- an interstitial O2 molecule in amorphous In-Ga oxide (In:Ga = 1:2), at a site beside a void where it rests at charge 0 as a triplet O2 molecule, with O bonded to no metal, and O bonded to no metal: HISS (remark: a learned potential made the glass; not checked against measurements, and a related check on crystals missed; one site in one model) defect correlation energy U_eff 0.27 eV
- gaseous SbCl2, name: antimony dichloride: ωB97M-V//ωB97X-D3(BJ) (remark: a ground state's spin is unsure) anion energy change on optimisation from the neutral molecule's geometry -0.20 eV
- an isolated pair of neutral N and Hg atoms, lowest electronic state found, relative to the separate atoms: scalar-relativistic MP2 (remark: not checked against measurements) energy relative to the separated atoms at R = 0.5 Å 884.5 eV, energy relative to the separated atoms at R = 0.6 Å 490.7 eV, energy relative to the separated atoms at R = 0.7 Å 280.1 eV, energy relative to the separated atoms at R = 0.8 Å 165.5 eV, energy relative to the separated atoms at R = 0.9 Å 100.6 eV, energy relative to the separated atoms at R = 1 Å 62.17 eV
- ruthenium–gold neutral-atom pair in isolation, lowest electronic state found, relative to the separate atoms: scalar-relativistic Hartree-Fock (remark: not checked against measurements) energy relative to the separated atoms at R = 0.4 Å 7869.4 eV, energy relative to the separated atoms at R = 0.45 Å 5468.2 eV, energy relative to the separated atoms at R = 0.5 Å 3896.6 eV, energy relative to the separated atoms at R = 0.6 Å 2135.1 eV, energy relative to the separated atoms at R = 0.7 Å 1234.6 eV, energy relative to the separated atoms at R = 0.8 Å 723.6 eV
- reaction 7/2 [AlH(CH3)2]2(g) + 1/3 [CuI]3(g) → CuAl2(s) + 4 Al(CH3)3(g) + Al(CH3)2I(g) + 7/2 H2(g): rev-vdW-DF2 (remark: this method missed its lab check, putting depositions too far uphill) electronic reaction energy ΔEr 0.79 eV, Gibbs free energy of reaction at 200 °C and 1 bar partial pressure of each gas -2.59 eV, Gibbs free energy of reaction at 300 °C and 1 bar partial pressure of each gas -3.23 eV, Gibbs free energy of reaction at 400 °C and 1 bar partial pressure of each gas -3.88 eV
- β-Si3N4(0001) with 6.0 NH2/nm² and 6.0 NH/nm², band of the bend of CH bonded to two C and Hf (the 4th highest in wavenumber of 5 such; 5 modes per cell) at the reacting site after the step N-H* + Hf(MeCp)2Me(OMe) → N-Hf(MeCp)2(OMe)* + CH4, 1.5 nm² cell: rev-vdW-DF2 (remark: such values missed their lab check in r2SCAN+rVV10; the product may have lower forms) intensity-weighted mean harmonic frequency 867 cm⁻¹
- amorphous In-Ga-Zn oxide (In:Ga:Zn = 1:2:1), Ga atom (neighbours O at 1.83, 1.87 and 1.90 Å; H at 1.55 Å; nearest metal Ga at 3.16 Å; 1.55 Å from the defect) at an O vacancy holding two H (charge 0; as two H on metals; the missing O was bonded to 1 In, 2 Ga and 1 Zn; nearest metals Ga at 1.8 Å, Ga at 2.1 Å, In at 2.1 Å, Zn at 2.6 Å and Zn at 3.6 Å): r2SCAN ΔSCF (remark: not checked against measurements; a learned potential made the glass) ΔBE(Ga 2p) relative to the Ga mean in the defect-free film -0.39 eV
- (11-25) twinning boundary in the WC-type phase of MoP: r2SCAN + Landauer transport (remark: this method missed its lab check on pure metals' clean boundaries; may not be converged) areal resistance 1.84 fΩ m², mean electron reflection probability 57.2 %, G/A (Landauer) 0.3114 ×10¹⁵ S/m²
- interstitial H in amorphous InGaZnO4 of low density (5.24 g/cm³), 168-atom sample no. 3: r2SCAN + transition-state theory (remark: a learned potential made the glass; not checked against measurements) kinetic isotope effect for diffusion, DH/DD, at 100 °C 1.2, kinetic isotope effect for diffusion, DH/DD, at 200 °C 1.2, kinetic isotope effect for diffusion, DH/DD, at 300 °C 1.2, kinetic isotope effect for diffusion, DH/DD, at 400 °C 1.3
- SiF2I adsorbed on Si-terminated ZrSi2(021) (axes c < a < b): optB88-vdW//rev-vdW-DF2 (remark: the same calculation in rev-vdW-DF2 missed its lab check) ΔE_form (ref. HF(g), SiH4(g), HI(g), H2(g)) -4.33 eV
- Cu in place of one Si atom 1.9 Å below the Si-terminated NbSi2(10-12) surface: BEEF-vdW on rescaled rev-vdW-DF2 geometries (remark: the same calculation in rev-vdW-DF2 missed its lab check on pure metals) reaction energy ΔE for host + Cu(s) → Cu-substituted host + Si(s) 1.57 eV, energy of segregation from the corresponding site 4.1 Å deep to this site (negative if favorable) 0.02 eV
- gaseous Mo(PF3), name: (trifluorophosphine)molybdenum: PBE0-D3(BJ)//ωB97X-D3(BJ) (remark: the triplet is spin-contaminated, so the true gap may differ much; a ground state's spin is unsure) E(triplet) − E(quintet) 0.66 eV